Formula; Case; Functional; Ir 4f7/2 core-electron binding energy (CEBE) from EF on a scale anchored to one measured line [eV]; Ir 4f7/2 binding energy shift relative to the substrate peak [eV]
bare Ir(111); "surface Ir atom (bonded to 9 Ir, and to O of the adsorbate; level with the adsorbate-free surface's top heavy atom) beside intact adsorbed iPrOH, coverage 0.98 per nm²"; RPBE ΔSCF on r²SCAN+rVV10 geometries; 60.63; -0.18